Simulation summary

Calculations on monoclinic Ga3In3P2As4 (Pm, no. 6) with B3LYP (remark: doubtful: it includes the strain energy of another functional's geometry) yield an alloy formation enthalpy from the Pm parent compounds In3PAs2 and Ga3PAs2 of 23.77 meV atom⁻¹.